At the r²SCAN+rVV10 level, the band of the Si-O stretch of OH bonded to Si (mixed with the bend of OH bonded to Si; motion of the slab's own bonds; the lower in wavenumber of 2 such; 2 modes per cell) at the reacting site before the step O-SiMe3* + SiH(NMe2)3 → O-SiH(NMe2)2* + SiMe3(NMe2) (earlier: SiMe3(NMe2) binds at O-H and loses NMe2 as HNMe2) on (101)-oriented alpha-cristobalite SiO2 with 4.9 Q3 Si-OH surface sites per nm² (1.6 nm² cell) (remark: not checked against measurements) shows a surface-normal component of the infrared intensity per cell of 200 km/mol.